According to PBEsol, NaAg7O4 in #166 has a hole effective mass mh* harmonically averaged over directions of 0.535 m_e. At the PBE level, ordered CaZr0.5Ti0.5O3 in #225 (keeping the Sr2ZrTiO6 lattice) (remark: doubtful) shows a hole effective mass mh* harmonically averaged over directions of 1.286 m_e. According to PBE, ordered In1.5Al0.5O3 in #8 has a hole effective mass mh* harmonically averaged over directions of 1.519 m_e. At the PBEsol level, AgAu3O2 in #166 (ε_biax = +0.75% in the (0001) plane) shows a hole effective mass mh* harmonically averaged over directions of 0.299 m_e, a strain energy per atom of 0.334 meV atom⁻¹ and an average in-plane stress (tensile positive) of 0.424 GPa. According to PBE+D3(BJ), ordered W0.5Mo0.5S1.5Se0.5 in #156 (ε_biax = +1% in the (0001) plane) has a hole effective mass mh* harmonically averaged over directions of 0.679 m_e, a strain energy per atom of 2.785 meV atom⁻¹ and an average in-plane stress (tensile positive) of 2.668 GPa. According to r2SCAN+rVV10, La2GeI2 in #166 (remark: doubtful) has a hole effective mass mh* harmonically averaged over directions of 0.856 m_e. According to WC, a sheet of AlSe has a hole effective mass mh* harmonically averaged over directions of 0.741 m_e. At the LAK level, ordered MgS0.8Se0.2 in #119 shows a hole effective mass mh* harmonically averaged over directions of 1.074 m_e. According to PBE, Sc5AlN6 in #12 (remark: doubtful: the gap is so narrow that the bands may be inverted) has a hole effective mass mh* harmonically averaged over directions of 0.337 m_e. According to rVV10, GeBi3SbTe7 in #156 has a hole effective mass mh* harmonically averaged over directions of 0.085 m_e. At the rev-vdW-DF2 level, a sheet of WMoS2Te2 (remark: doubtful) shows a hole effective mass mh* harmonically averaged over directions of 0.573 m_e. At the rev-vdW-DF2 level, herzenbergite (SnS) (uniaxial strain ∥ [001]: +1%) shows a hole effective mass mh* harmonically averaged over directions of 0.309 m_e, a strain energy per atom of 0.149 meV atom⁻¹ and a σ (uniaxial, tension positive) of 0.231 GPa. In the lab, unstrained SnS (orthorhombic, Pnma) shows a hole mass of 0.95 m_e (density-of-states). According to mBJ, PbZnO2 in #99 (uniaxial strain ∥ [110]: -1.2%) (remark: doubtful) has a hole effective mass mh* harmonically averaged over directions of 0.926 m_e. According to PBE, GeSiN2O in #4 (remark: doubtful) has a hole effective mass mh* harmonically averaged over directions of 7.835 m_e. At the PBE level, SrPbHf2O6 in Pmm2 (on the lattice of BaPbHf2O6) (remark: doubtful) shows a hole effective mass mh* harmonically averaged over directions of 1.769 m_e. At the PBE level, Ba2YNbO6 in Fm-3m (+1.5% biaxial strain in the (001) plane) (remark: doubtful) shows a hole effective mass mh* harmonically averaged over directions of 1.438 m_e. At the WC level, cubic HfO2 shows a hole effective mass mh* harmonically averaged over directions of 0.713 m_e. According to LDA, orthorhombic MgSiN2 in #33 (ε_biax = +2% in the (010) plane) has a hole effective mass mh* harmonically averaged over directions of 1.367 m_e, a strain energy per atom of 7.846 meV atom⁻¹ and an average in-plane stress (tensile positive) of 6.018 GPa. According to PBE+D3(BJ), ordered WS1.25Se0.75 in #6 (ε_biax = +1% in the (001) plane) has a hole effective mass mh* harmonically averaged over directions of 0.667 m_e, a strain energy per atom of 2.944 meV atom⁻¹ and an average in-plane stress (tensile positive) of 2.649 GPa. At the PBE level, Mg3SeTe2 in #44 (remark: doubtful) shows a hole effective mass mh* harmonically averaged over directions of 0.774 m_e. At the AM05 level, Li2TiWO6 in #83 (keeping the Li2SnWO6 lattice) (remark: doubtful) shows a hole effective mass mh* harmonically averaged over directions of 1.821 m_e. According to PBE, Sc3Ga2AlN6 in #156 (+3% (0001) biaxial strain, out-of-plane dimension fixed) (remark: doubtful) has a hole effective mass mh* harmonically averaged over directions of 3.040 m_e. At the GFN1-xTB (tight binding) level, PbGeSi4N8 in #160 shows a hole effective mass mh* harmonically averaged over directions of 2.953 m_e. According to r2SCAN+rVV10, CdSnO2 in #129 (P = 1.5 GPa) has a hole effective mass mh* harmonically averaged over directions of 0.601 m_e.